Relaxed structures from a DFT study of interstitial O near the interface of SiO2 on Si0.75Ge0.25(110) strained to Si

They can include metastable forms and reference structures, such as a clean host or a free molecule. Learned potentials proposed many of the starting structures, and made any amorphous part.

A periodic cell (Ge48H12O147Si256, charge -1, net moment 1 μB), relaxed in HSE06:
463
Lattice="10.8886 11.5491 0 -10.8886 11.5491 0 -0.1192 0.8476 31.2664" pbc="T T T"
Si 1.489 4.074 0.547
Si -2.918 6.085 0.634
Si -9.384 11.866 0.636
Si 1.495 11.869 0.642
Si 1.519 15.645 0.566
Si 2.85 6.022 0.674
Si 1.466 7.898 0.655
Si -8.154 9.878 0.727
Si 2.727 9.881 0.721
Si -2.958 13.722 0.674
Si 7.941 13.713 0.653
Si -2.926 17.629 0.672
Si 2.867 17.588 0.695
Si 1.471 19.449 0.669
Si -4.177 8.04 0.843
Si -2.827 9.949 0.812
Si 8.074 9.938 0.816
Si 2.901 13.748 0.796
Si -7.989 13.753 0.799
Si 6.693 15.688 0.845
Si 6.709 8.039 0.862
Si -4.263 11.779 0.887
Si 6.634 11.77 0.863
Si -4.208 15.69 0.875
Si 0.008 0.31 2.512
Si -1.388 2.208 2.467
Si 0.015 4.128 2.459
Si -1.392 6.032 2.466
Si 0 11.86 2.515
Si -1.389 13.762 2.478
Si 0.022 15.679 2.466
Si -1.389 17.58 2.485
Ge 0.019 7.958 2.575
Si -1.348 9.931 2.617
Ge 0.018 19.509 2.582
Si -1.345 21.483 2.624
Si 4.012 6.049 2.713
Si -6.896 9.91 2.711
Si 3.987 9.912 2.704
Si 4.037 17.602 2.721
Ge -5.488 8.003 2.799
Ge 5.383 7.997 2.8
Si -5.545 11.805 2.81
Si 5.35 11.799 2.789
Si -6.843 13.735 2.808
Si 4.058 13.734 2.799
Ge -5.494 15.682 2.839
Ge 5.413 15.679 2.819
Si 1.283 4.173 4.487
Si -2.682 6.057 4.492
Si -9.649 11.829 4.544
Si 1.236 11.832 4.543
Si -2.728 13.758 4.476
Si 8.164 13.752 4.465
Si 1.291 15.722 4.49
Si -2.684 17.605 4.503
Si 2.664 6.059 4.605
Si 1.3 7.956 4.615
Ge -8.24 9.913 4.649
Ge -2.698 9.917 4.602
Ge 2.643 9.916 4.643
Ge 8.189 9.915 4.6
Si 6.79 11.849 4.616
Si -4.098 11.852 4.629
Ge 2.615 13.759 4.648
Si 2.675 17.608 4.606
Si 1.306 19.503 4.617
Si -4.056 7.957 4.673
Si 6.827 7.955 4.664
Ge -8.28 13.761 4.658
Si -4.028 15.694 4.676
Si 6.868 15.691 4.663
Si -0.032 0.258 6.507
Ge -1.418 2.181 6.474
Ge -0.02 4.166 6.488
Si -1.388 6.106 6.459
Si 4.085 6.06 6.497
Si -0.025 7.997 6.549
Si -0.038 11.811 6.506
Ge -1.422 13.736 6.485
Ge -0.015 15.716 6.49
Si 4.091 17.608 6.5
Si -1.386 17.654 6.466
Si -5.447 7.988 6.568
Si 5.436 7.989 6.55
Si -6.795 9.916 6.567
Si -1.372 9.907 6.579
Si 4.089 9.916 6.558
Si -5.422 11.824 6.568
Si 5.466 11.822 6.555
Ge -6.803 13.775 6.594
Ge 4.086 13.772 6.587
Si -5.413 15.714 6.567
Si 5.479 15.711 6.552
Si -0.021 19.543 6.55
Si -1.368 21.453 6.573
Ge -2.758 6.086 8.416
Ge -2.759 17.634 8.419
Si 1.342 4.129 8.465
Ge 2.72 6.074 8.461
Si -4.133 8.031 8.518
Si 1.341 8.021 8.469
Si 6.755 8.032 8.488
Si -8.14 9.896 8.498
Si -2.737 9.921 8.493
Si 2.74 9.897 8.488
Si 8.155 9.92 8.482
Ge -9.529 11.841 8.461
Si -4.09 11.838 8.494
Ge 1.35 11.841 8.459
Si 6.8 11.835 8.48
Si -8.176 13.795 8.532
Si -2.761 13.764 8.473
Si 2.71 13.791 8.523
Si 8.132 13.758 8.459
Si -4.11 15.676 8.504
Si 1.345 15.676 8.469
Si 6.784 15.672 8.484
Ge 2.726 17.622 8.465
Si 1.348 19.568 8.469
Si -1.386 2.212 10.375
Si 0 4.111 10.39
Ge -1.329 6.092 10.385
Si 4.079 6.118 10.414
Si 5.432 8.017 10.42
Si 0.031 8.053 10.426
Si -1.366 9.93 10.403
Si -10.905 11.849 10.424
Ge -5.475 11.843 10.448
Ge 5.407 11.835 10.428
Si -0.031 11.851 10.422
Si -1.396 13.767 10.395
Si 0 15.658 10.392
Ge 5.424 15.698 10.445
Ge -1.329 17.635 10.389
Si 4.088 17.662 10.418
Si 0.032 19.596 10.421
Si -1.355 21.48 10.387
Si -5.452 8.015 10.468
Si -6.845 9.889 10.464
Si 4.033 9.888 10.451
Si -6.866 13.783 10.465
Si 4.019 13.775 10.453
Ge -5.467 15.709 10.471
Si 1.332 4.136 12.324
Ge 2.69 6.101 12.344
Si 6.766 8.028 12.34
Ge 8.185 9.933 12.349
Si -9.517 11.844 12.339
Si 1.345 11.842 12.337
Si -2.76 13.788 12.318
Si 8.136 13.762 12.29
Si 1.331 15.678 12.329
Ge 2.69 17.645 12.341
Ge -2.744 6.091 12.365
Si -4.131 8.031 12.416
Si 1.322 8.057 12.4
Si -8.166 9.932 12.411
Ge -2.713 9.935 12.378
Si 2.717 9.941 12.405
Si -4.102 11.872 12.404
Si 6.786 11.859 12.376
Si -8.191 13.776 12.392
Si 2.688 13.765 12.378
Si -4.11 15.682 12.434
Si 6.801 15.673 12.387
Ge -2.742 17.632 12.368
Si 1.322 19.601 12.395
Ge -1.363 2.238 14.213
Si -0.009 4.177 14.24
Si -1.343 6.106 14.28
Ge 4.114 6.12 14.32
Si 5.46 8.073 14.27
Ge -10.834 11.826 14.328
Ge -0.015 11.846 14.305
Si -5.458 11.871 14.325
Si 5.446 11.861 14.305
Si -6.819 13.767 14.306
Ge -1.397 13.828 14.264
Si 4.084 13.752 14.273
Si 0.02 15.74 14.268
Si 5.448 15.653 14.299
Si -1.352 17.646 14.298
Ge 4.135 17.654 14.307
Si -0.017 19.559 14.335
Si -1.363 21.463 14.328
Si 0 8.012 14.355
Si -5.438 8.077 14.377
Si -1.388 9.895 14.365
Si -6.838 9.958 14.379
Si 4.061 9.951 14.359
Si -5.452 15.669 14.368
Si 1.435 4.121 16.069
Si 1.514 15.69 16.087
Ge -2.78 6.095 16.178
Si 6.743 8.094 16.213
Si -2.803 9.957 16.244
Si 8.121 9.967 16.196
Si 1.362 11.893 16.242
Si 6.798 11.882 16.234
Si 2.809 13.746 16.224
Si 6.776 15.679 16.222
Ge -2.819 17.635 16.18
Si 2.764 17.629 16.237
Si 2.743 6.018 16.252
Si 2.676 9.977 16.299
Si -9.499 11.894 16.326
Si -4.125 11.878 16.26
Si -8.088 13.777 16.266
Ge -2.701 13.815 16.312
Ge 8.255 13.796 16.262
Ge 1.32 19.545 16.342
Ge 1.344 7.982 16.366
Si -4.174 8.057 16.373
Si -8.169 9.955 16.358
Si -4.192 15.7 16.356
O 3.56 5.605 17.573
Si 5.034 8.141 17.773
Si -1.331 5.962 18.035
Si 0.244 15.771 17.987
Si -1.365 17.469 18.023
Si 0.282 4.263 18.061
Si -1.46 10.002 18.143
Si -1.092 13.86 18.127
Si -1.455 21.518 18.118
Si -1.145 2.38 18.179
Si -0.217 8.005 18.237
Si 0.034 11.801 18.183
Si 5.465 11.831 18.168
Si -5.449 11.878 18.208
Si -6.758 13.848 18.231
Si 4.157 13.78 18.175
Si 5.471 15.704 18.175
Si 4.066 17.581 18.179
Si -0.22 19.515 18.222
Si -0.018 23.377 18.239
Si -5.588 7.998 18.346
Si 3.937 10.115 18.264
Si -6.876 10.03 18.357
Si -5.315 15.704 18.476
Si 4.565 6.198 18.951
O -2.259 5.519 19.33
H 3.233 13.774 19.347
O -2.246 16.941 19.319
O 1.227 4.483 19.402
H -7.713 13.725 19.372
O 8.678 14.323 19.377
O 1.089 15.922 19.412
O 8.547 10.062 19.496
O -2.336 10.19 19.531
O 6.364 11.562 19.519
O -4.468 11.756 19.529
O -1.887 14.219 19.516
O 6.418 15.669 19.529
O -10.033 11.592 19.615
O 0.895 11.592 19.57
O -4.246 15.238 19.65
O 3.161 17.534 19.551
O -7.756 10.297 19.737
O 3.154 10.306 19.715
O -4.781 7.72 19.779
Si -2.902 4.147 19.895
O 3.267 6.18 19.971
Si -2.709 15.532 19.981
O 5.701 6.831 20.155
Si 7.322 10.595 20.39
Si -3.451 10.908 20.442
Si 1.942 16.895 20.385
Si 1.971 5.424 20.504
Si 0.271 7.952 20.52
Si 1.796 10.662 20.542
Si 0.295 19.475 20.5
Si -9.111 10.657 20.561
O 0.937 6.558 21.025
O 1.111 9.266 20.96
O 6.595 9.275 20.971
O 1.048 18.107 20.965
O 1.092 20.806 20.969
H -1.049 8.042 21.176
H -1.015 19.489 21.174
Si -4.75 8.225 21.307
O -4.193 9.74 21.286
Si 5.92 7.837 21.36
O -2.653 4.154 21.463
O 7.899 11.576 21.544
O -2.808 11.937 21.506
O -2.404 15.65 21.533
O 2.495 16.05 21.636
O 2.383 4.49 21.757
O -8.926 11.456 21.944
O 1.944 11.469 21.929
O -6.225 8.254 21.99
O 4.526 8.238 22.102
O -3.881 7.24 22.279
O 4.937 15.491 22.533
O -4.078 18.637 22.518
O -7.837 13.65 22.634
O 3.063 13.643 22.584
O -5.989 15.526 22.59
Si 3.34 15.227 22.708
Si -7.585 15.238 22.78
Si -2.194 4.568 22.927
O 6.582 13.506 22.917
O -1.724 6.122 23.031
Si 7.61 12.265 22.967
Si -3.195 12.415 22.997
O -4.324 13.559 23.006
Si -2.118 16.172 23.001
O -1.736 17.752 23.071
Si -8.84 12.507 23.164
Si 2.056 12.516 23.151
O -0.972 3.651 23.414
Si -2.787 7.262 23.487
Si 6.064 14.897 23.544
O 0.65 1.625 23.633
Si -6.414 8.355 23.593
O 0.686 13.231 23.647
Si -4.826 14.974 23.587
O -0.88 15.343 23.607
Si -2.878 18.79 23.581
Si 4.365 8.33 23.692
O -2.446 8.847 23.684
O 8.985 12.736 23.652
O -2.602 20.395 23.7
O -3.549 4.312 23.797
O -3.82 11.168 23.779
O -1.881 12.909 23.765
O -3.527 15.918 23.783
O 6.898 11.151 23.869
O -7.654 9.293 23.968
Si -0.757 2.213 24.125
O 3.095 9.236 24.066
O -5.042 8.937 24.241
Si -0.674 13.861 24.222
O 2.937 15.611 24.24
O 4.133 18.433 24.198
O 2.926 4.046 24.324
O 4.07 6.847 24.291
O 5.708 8.935 24.377
Si -3.631 9.718 24.408
Si 7.129 9.694 24.482
O -8.245 11.761 24.477
O 2.659 11.766 24.459
H 0.423 20.667 24.784
O 0.801 21.543 24.846
H 0.307 9.27 24.908
O -3.082 6.826 25.043
O 0.733 10.125 24.955
Si -8.497 10.241 24.971
Si 2.339 10.282 25.032
O 5.318 14.743 24.986
O -5.532 14.845 25.051
O -3.072 18.371 25.149
Si 3.902 15.329 25.518
Si -6.977 15.342 25.589
O -0.887 2.462 25.734
Si 3.64 18.236 25.731
Si 3.575 6.669 25.818
O -0.764 14.037 25.841
O 1.969 6.888 25.918
O 2.036 18.485 25.87
O -3.282 9.939 25.97
O 7.557 9.917 26.024
O -0.625 7.127 26.137
O -0.572 18.673 26.146
O -1.843 4.852 26.322
Si -2.103 6.447 26.279
O 4.056 16.765 26.259
Si -2.049 18.003 26.344
O 4.003 5.211 26.371
O -1.797 16.409 26.387
O -7.996 9.996 26.498
H -4.252 12.26 26.46
O -7.582 14.204 26.545
O 3.25 14.245 26.506
O -6.489 7.823 26.58
O 2.866 10.063 26.556
H 6.627 12.249 26.551
O 4.302 7.833 26.654
Si -1.457 3.4 26.923
Si 0.834 18.567 26.945
Si 0.761 7.019 26.97
Si -4.117 10.902 26.985
Si -1.409 14.964 26.998
Si 6.748 10.883 27.055
O -5.559 10.251 27.207
Si -6.794 9.249 27.279
Si 4.041 9.273 27.337
O 5.301 10.247 27.282
O -2.771 7.016 27.631
O 8.114 14.336 27.646
O -2.748 14.346 27.677
O -2.691 18.575 27.705
O -9.492 12.844 27.809
O 1.404 12.853 27.816
O 0.97 8.32 27.891
Si 2.673 13.836 27.944
O 0.905 17.299 27.912
O 1.022 19.843 27.904
O 0.796 5.786 27.984
Si -8.226 13.828 27.96
O -0.398 3.545 28.143
O -0.387 15.123 28.244
O -3.394 10.933 28.428
O 7.497 10.883 28.485
O -1 12.049 28.569
O 9.89 12.021 28.576
O 2.166 3.64 28.689
O -1.218 9.455 28.743
O 2.201 15.178 28.722
O -1.186 20.977 28.737
Si 0.762 4.43 28.826
O -7.022 8.859 28.838
O 3.779 13.054 28.83
Si 0.819 16.004 28.843
O 3.826 8.878 28.898
O -7.149 13.05 28.885
O -3.473 4.95 28.957
Si -3.458 6.546 29.006
Si -10.325 12.112 28.978
Si 0.561 12.13 28.981
Si -3.434 14.912 29.03
Si 7.468 14.904 29.018
O -3.525 16.506 28.961
Si -3.454 18.102 29.036
O -4.968 7.122 29.1
Si 0.344 9.195 29.075
O 1.114 10.617 29.149
Si 8.954 10.81 29.119
Si -1.955 10.851 29.102
O -4.952 14.391 29.111
O 5.942 14.418 29.118
O -4.954 18.713 29.101
Si 0.377 20.725 29.073
O 1.134 22.154 29.141
Si -6.119 7.977 29.856
Si 4.766 7.985 29.873
Si 4.809 13.626 29.932
Si -6.089 13.631 29.952
O -2.569 6.997 30.296
O 8.325 14.458 30.33
O -2.573 18.522 30.34
O 0.519 4.773 30.39
O -10.199 12.868 30.405
O 0.685 12.881 30.41
O -2.582 14.483 30.351
O 0.581 16.408 30.389
O 0.476 8.522 30.534
O 0.503 20.062 30.537
O 3.799 6.961 30.675
O 8.875 10.9 30.724
O -2.058 10.95 30.704
O 3.784 18.533 30.67
O -5.382 12.477 30.83
O 5.523 12.467 30.799
O -5.368 8.994 30.859
O 5.511 8.996 30.885
H -7.325 10.742 30.858
H 3.557 10.762 30.854
O -6.895 14.626 30.938
O 3.987 14.595 30.928
H -5.294 16.583 31.019
H 5.593 16.571 31.001

A periodic cell (Ge48H12O147Si256, charge -2), relaxed in HSE06:
463
Lattice="10.8886 11.5491 0 -10.8886 11.5491 0 -0.1192 0.8476 31.2664" pbc="T T T"
Si 1.49 4.075 0.545
Si -2.917 6.086 0.633
Si -9.383 11.866 0.637
Si 1.496 11.869 0.642
Si 1.519 15.644 0.563
Si 2.851 6.023 0.673
Si 1.467 7.898 0.656
Si -8.154 9.878 0.728
Si 2.728 9.881 0.721
Si -2.957 13.722 0.674
Si 7.943 13.713 0.653
Si -2.927 17.628 0.676
Si 2.867 17.588 0.694
Si 1.469 19.449 0.671
Si -4.176 8.039 0.842
Si -2.825 9.949 0.812
Si 8.075 9.938 0.817
Si 2.903 13.748 0.795
Si -7.987 13.754 0.798
Si 6.694 15.688 0.845
Si 6.71 8.04 0.86
Si -4.261 11.779 0.89
Si 6.635 11.77 0.863
Si -4.21 15.69 0.877
Si 0.009 0.311 2.513
Si -1.387 2.209 2.468
Si 0.017 4.129 2.459
Si -1.392 6.033 2.465
Si 0 11.861 2.513
Si -1.389 13.763 2.477
Si 0.023 15.679 2.464
Si -1.388 17.58 2.486
Ge 0.02 7.959 2.575
Si -1.348 9.932 2.616
Ge 0.019 19.509 2.584
Si -1.344 21.484 2.624
Si 4.012 6.05 2.712
Si -6.896 9.911 2.712
Si 3.987 9.913 2.705
Si 4.036 17.603 2.721
Ge -5.488 8.003 2.798
Ge 5.383 7.998 2.798
Si -5.546 11.806 2.811
Si 5.351 11.8 2.789
Si -6.845 13.736 2.809
Si 4.058 13.735 2.797
Ge -5.496 15.682 2.84
Ge 5.413 15.68 2.818
Si 1.282 4.175 4.49
Si -2.682 6.058 4.492
Si -9.649 11.831 4.546
Si 1.235 11.834 4.542
Si -2.728 13.76 4.476
Si 8.165 13.753 4.467
Si 1.291 15.723 4.489
Si -2.683 17.606 4.503
Si 2.664 6.06 4.606
Si 1.299 7.957 4.616
Ge -2.699 9.919 4.6
Ge 2.643 9.917 4.642
Ge 8.189 9.916 4.601
Si 6.79 11.85 4.617
Si -4.099 11.854 4.63
Ge 2.616 13.76 4.648
Si 2.675 17.608 4.607
Si 1.306 19.504 4.62
Si -4.057 7.958 4.673
Si 6.827 7.956 4.661
Ge -8.24 9.915 4.65
Ge -8.28 13.763 4.66
Si -4.029 15.696 4.677
Si 6.868 15.692 4.662
Si -0.032 0.26 6.509
Ge -1.419 2.183 6.477
Ge -0.02 4.169 6.493
Si -1.39 6.108 6.46
Si 4.083 6.062 6.498
Si 5.436 7.99 6.546
Si -0.039 11.813 6.504
Ge -1.425 13.738 6.487
Ge -0.016 15.717 6.49
Si 4.091 17.609 6.501
Si -1.388 17.655 6.468
Si -5.447 7.99 6.568
Si -0.027 7.999 6.55
Si -6.795 9.918 6.568
Si -1.375 9.908 6.578
Si 4.088 9.918 6.558
Si -5.422 11.827 6.57
Si 5.467 11.822 6.557
Ge -6.803 13.779 6.597
Ge 4.087 13.773 6.587
Si -5.413 15.718 6.568
Si 5.48 15.712 6.552
Si -0.022 19.544 6.552
Si -1.369 21.455 6.576
Ge -2.758 6.088 8.418
Ge -2.76 17.636 8.422
Si 1.339 4.134 8.473
Ge 2.72 6.079 8.465
Si -4.135 8.032 8.519
Si 1.339 8.024 8.47
Si 6.752 8.034 8.484
Si -8.141 9.899 8.499
Si -2.74 9.925 8.493
Si 2.74 9.899 8.488
Si 8.155 9.922 8.485
Ge -9.527 11.846 8.462
Si -4.093 11.841 8.497
Ge 1.348 11.842 8.456
Si 6.799 11.837 8.483
Si -8.177 13.802 8.534
Si -2.764 13.767 8.476
Si 2.71 13.791 8.521
Si 8.131 13.759 8.463
Si -4.116 15.679 8.508
Si 1.346 15.677 8.468
Si 6.783 15.674 8.485
Ge 2.726 17.623 8.466
Si 1.349 19.57 8.47
Si -1.386 2.216 10.379
Si 0.001 4.113 10.402
Ge -1.329 6.093 10.388
Si 4.069 6.124 10.425
Si 5.429 8.019 10.413
Si 0.03 8.056 10.429
Si -1.369 9.932 10.402
Ge 5.411 11.837 10.435
Si -10.9 11.856 10.425
Ge -5.484 11.851 10.448
Si -0.033 11.853 10.419
Si -1.398 13.769 10.397
Si 0 15.659 10.39
Ge 5.422 15.698 10.444
Ge -1.329 17.637 10.391
Si 4.087 17.663 10.421
Si 0.032 19.599 10.421
Si -1.346 21.489 10.385
Si -5.454 8.017 10.469
Si -6.847 9.892 10.466
Si 4.032 9.891 10.451
Si -6.877 13.789 10.472
Si 4.018 13.774 10.452
Ge -5.476 15.715 10.474
Si 1.318 4.138 12.349
Si 6.779 8.044 12.318
Ge 8.197 9.942 12.348
Si 1.342 11.841 12.334
Si -2.768 13.798 12.317
Si 8.151 13.77 12.304
Si 1.329 15.678 12.328
Ge 2.687 17.646 12.344
Ge -2.744 6.089 12.367
Ge 2.682 6.095 12.358
Si -4.129 8.033 12.413
Si 1.316 8.055 12.405
Si -8.17 9.936 12.413
Ge -2.724 9.948 12.371
Si 2.714 9.938 12.404
Si -9.525 11.846 12.351
Si -4.112 11.882 12.403
Si 6.796 11.867 12.383
Si -8.2 13.781 12.403
Si 2.687 13.764 12.376
Si -4.117 15.691 12.434
Si 6.804 15.673 12.382
Ge -2.745 17.638 12.367
Si 1.32 19.604 12.397
Ge -1.338 2.266 14.228
Si 5.487 8.081 14.236
Si 0.048 4.193 14.316
Si -1.338 6.089 14.276
Ge 4.127 6.141 14.315
Si -0.027 8.011 14.348
Si -5.465 11.882 14.327
Ge -0.033 11.854 14.29
Si 5.445 11.853 14.305
Si 4.088 13.749 14.267
Si -6.828 13.776 14.319
Ge -1.411 13.835 14.267
Si 0.013 15.743 14.263
Si 5.451 15.65 14.294
Si -1.359 17.648 14.301
Ge 4.141 17.655 14.305
Si -0.023 19.56 14.336
Si -1.381 21.456 14.35
Ge 0.041 23.374 14.343
Si -5.436 8.08 14.373
Si -1.398 9.897 14.354
Si 4.059 9.943 14.354
Si -6.836 9.962 14.378
Si -5.461 15.677 14.364
Si 1.597 4.328 16.081
Si 1.521 15.703 16.073
Ge -2.775 6.091 16.175
Si 6.673 8.061 16.237
Si 8.08 9.929 16.215
Si -2.805 9.957 16.24
Si 1.349 11.919 16.217
Si 6.793 11.868 16.238
Si 2.806 13.756 16.214
Si 6.783 15.668 16.214
Ge -2.839 17.639 16.177
Si 2.769 17.638 16.235
Ge 1.318 8.012 16.344
Si -8.173 9.971 16.35
Si 2.639 10.012 16.271
Si -9.483 11.928 16.32
Si -4.131 11.875 16.262
Si -8.114 13.847 16.268
Ge -2.71 13.817 16.324
Ge 8.258 13.783 16.265
Ge 1.324 19.555 16.337
Si 3.038 6.315 16.417
Si -4.169 8.053 16.368
Si -4.204 15.699 16.354
Si 4.707 7.918 17.516
O 3.519 5.406 17.691
Si 0.341 4.297 18.02
Si -1.316 5.961 18.026
Si 0.247 15.778 17.967
Si -1.37 17.47 18.01
Si -1.461 10.005 18.14
Si -1.074 13.859 18.124
Si -1.454 21.529 18.108
Si -1.1 2.408 18.151
Si -0.222 8.015 18.225
Si 3.919 10.011 18.228
Si 0.04 11.8 18.166
Si 5.438 11.752 18.158
Si -5.466 11.871 18.205
Si 4.156 13.732 18.165
Si -6.765 13.842 18.219
Si 5.478 15.662 18.164
Si 4.08 17.553 18.175
Si -0.224 19.519 18.21
Si -0.009 23.388 18.22
Si -5.588 7.983 18.336
Si -6.881 10.016 18.348
Si -5.305 15.675 18.487
Si 4.608 6.154 19.025
O -2.25 5.527 19.323
H 3.226 13.754 19.333
O -2.231 16.933 19.318
O -2.147 2.791 19.373
O 1.211 4.499 19.42
H -7.713 13.72 19.368
O 1.091 15.93 19.395
O 8.569 10.072 19.503
O -2.342 10.207 19.525
O 6.353 11.528 19.51
O 0.911 11.595 19.549
O -4.491 11.752 19.535
O -1.809 14.223 19.546
O 6.444 15.637 19.505
O -10.036 11.588 19.605
O -4.195 15.166 19.611
O 3.18 17.516 19.553
O 3.136 10.243 19.687
O -7.764 10.278 19.731
O -4.78 7.718 19.773
Si -2.877 4.145 19.878
Si -2.68 15.517 19.974
O 3.322 6.13 20.069
O 5.746 6.824 20.17
Si 7.332 10.592 20.386
Si -3.461 10.911 20.437
Si 1.945 16.894 20.373
Si 1.974 5.415 20.525
Si 0.267 7.95 20.508
Si 1.798 10.647 20.517
Si -9.117 10.653 20.55
Si 0.294 19.474 20.485
O 0.959 6.577 21.03
O 1.071 9.282 20.968
O 6.625 9.27 20.985
O 1.061 18.112 20.952
O 1.078 20.808 20.971
H -1.059 8.015 21.158
H -1.015 19.472 21.164
Si -4.748 8.223 21.298
O -4.189 9.736 21.288
Si 5.94 7.837 21.364
O -2.659 4.157 21.453
O 7.895 11.589 21.535
O -2.823 11.942 21.506
O -2.42 15.659 21.535
O 2.481 16.046 21.633
O 2.332 4.464 21.79
O -8.927 11.453 21.936
O 1.965 11.465 21.904
O -6.224 8.248 21.986
O 4.543 8.245 22.101
O -3.883 7.237 22.277
O 4.929 15.494 22.529
O -4.076 18.639 22.54
O 3.058 13.643 22.585
O -6.006 15.53 22.599
O -7.831 13.638 22.657
Si 3.332 15.227 22.702
Si -7.602 15.231 22.792
Si -2.197 4.569 22.915
O 6.575 13.507 22.917
O -1.723 6.122 23.029
Si 7.605 12.268 22.96
Si -3.208 12.416 22.995
O -4.337 13.56 23.011
Si -2.124 16.17 23.002
Si 2.053 12.505 23.131
O -1.732 17.748 23.089
Si -8.846 12.496 23.161
O -0.978 3.65 23.41
Si -2.786 7.261 23.481
Si 6.06 14.902 23.536
O 0.643 1.619 23.627
Si -6.413 8.348 23.587
O 0.676 13.212 23.629
Si -4.835 14.978 23.588
O -0.885 15.335 23.601
Si -2.873 18.789 23.594
Si 4.376 8.328 23.689
O -2.447 8.847 23.68
O 8.977 12.738 23.654
O -2.592 20.394 23.714
O -3.552 4.316 23.788
O -3.832 11.168 23.779
O -1.894 12.904 23.769
O -3.531 15.917 23.787
O 6.898 11.149 23.862
O -7.657 9.282 23.963
Si -0.761 2.213 24.119
O 3.099 9.227 24.064
O -5.045 8.933 24.241
Si -0.678 13.851 24.212
O 2.932 15.612 24.237
O 4.136 18.427 24.197
O 2.918 4.041 24.34
O 4.081 6.844 24.291
O 5.711 8.938 24.387
Si -3.634 9.716 24.402
O 2.651 11.758 24.446
Si 7.133 9.696 24.483
O -8.265 11.746 24.479
H 0.441 20.626 24.708
H 0.328 9.245 24.823
O 0.798 21.501 24.856
O -3.081 6.827 25.04
O 0.736 10.099 24.96
Si -8.503 10.224 24.967
Si 2.342 10.275 25.024
O 5.317 14.748 24.981
O -5.533 14.849 25.057
O -3.072 18.37 25.162
Si 3.899 15.328 25.512
Si -6.977 15.342 25.596
O -0.886 2.463 25.73
Si 3.642 18.234 25.729
Si 3.578 6.67 25.815
O -0.76 14.032 25.834
O 1.972 6.893 25.911
O 2.04 18.49 25.869
O -3.284 9.936 25.965
O 7.56 9.929 26.024
O -0.623 7.121 26.136
O -0.569 18.669 26.146
O -1.848 4.85 26.321
Si -2.103 6.446 26.274
O 4.05 16.762 26.259
Si -2.045 17.998 26.348
O 4.001 5.214 26.377
O -1.792 16.404 26.388
O -7.995 9.988 26.494
H -4.252 12.258 26.457
O 3.251 14.241 26.501
O -6.484 7.818 26.579
O 2.871 10.067 26.55
H 6.617 12.256 26.551
O -7.573 14.201 26.556
O 4.303 7.833 26.655
Si -1.456 3.4 26.919
Si 0.837 18.568 26.944
Si 0.765 7.019 26.965
Si -4.116 10.9 26.98
Si -1.404 14.958 26.993
Si 6.747 10.889 27.054
O -5.558 10.249 27.206
Si -6.792 9.245 27.276
Si 4.043 9.275 27.334
O 5.304 10.247 27.286
O -2.772 7.016 27.628
O 8.118 14.334 27.647
O -2.743 14.342 27.676
O -2.68 18.57 27.713
O -9.49 12.842 27.81
O 1.408 12.85 27.814
O 0.972 8.317 27.891
Si 2.677 13.833 27.939
O 0.912 17.294 27.905
O 1.02 19.837 27.911
O 0.808 5.784 27.977
Si -8.223 13.825 27.966
O -0.395 3.548 28.139
O -0.38 15.117 28.239
O -3.391 10.931 28.422
O 7.497 10.894 28.484
O -0.997 12.047 28.567
O 9.891 12.022 28.575
O 2.167 3.636 28.696
O -1.217 9.454 28.742
O 2.206 15.174 28.718
O -1.189 20.979 28.737
Si 0.765 4.431 28.824
O -7.02 8.856 28.835
O 3.784 13.053 28.825
Si 0.823 16 28.838
O 3.827 8.88 28.895
O -7.15 13.044 28.893
O -3.469 4.949 28.956
Si -3.456 6.545 29.003
Si -10.324 12.111 28.978
Si 0.564 12.128 28.979
Si -3.432 14.908 29.027
Si 7.472 14.903 29.017
O -3.531 16.502 28.956
Si -3.453 18.097 29.038
O -4.968 7.118 29.099
Si 0.345 9.193 29.073
O 1.116 10.615 29.146
Si -1.954 10.849 29.099
Si 8.953 10.814 29.119
O -4.949 14.381 29.108
O 5.945 14.418 29.117
O -4.953 18.713 29.098
Si 0.373 20.724 29.074
O 1.133 22.152 29.14
Si -6.118 7.976 29.854
Si 4.768 7.986 29.87
Si 4.811 13.626 29.93
Si -6.086 13.627 29.955
O -2.569 6.997 30.294
O -2.581 14.483 30.349
O 8.327 14.458 30.33
O -2.573 18.514 30.342
O 0.52 4.777 30.386
O -10.198 12.867 30.405
O 0.687 12.879 30.408
O 0.584 16.406 30.383
O 0.476 8.522 30.533
O 0.496 20.064 30.54
O 3.8 6.963 30.673
O 8.874 10.903 30.723
O -2.059 10.95 30.7
O 3.784 18.533 30.669
O -5.379 12.473 30.832
O 5.526 12.468 30.797
O -5.366 8.993 30.855
O 5.515 8.997 30.88
H -7.326 10.74 30.857
H 3.557 10.762 30.852
O -6.89 14.625 30.939
O 3.987 14.594 30.924
H -5.291 16.584 31.017
H 5.597 16.57 30.998
